r²SCAN gives TaN [Fm-3m] (in tension along [110], other stresses relaxed) (remark: in r2SCAN the structure is unstable, or nearly so, even before it's strained) a separation of the tantalum–nitrogen neighbours most extended by the load at 7.2% applied tensile strain of 2.227 Å and a separation of the tantalum–nitrogen neighbours most extended by the load at 7.5% applied tensile strain of 2.228 Å.